Co3PdNi2 [P2/m] was studied in r2SCAN, where its mean bond length between the Pd site and its 12 nearest neighbours equals 2.565 Å.
ScTi2FeO6 [R3] was studied in MS0, where its largest on-site spin moment equals 3.633 Bohr magnetons.